First-principles data

- Hf3NbCN3 (P4/mmm): HSE06 volume per atom 11.5 A^3/atom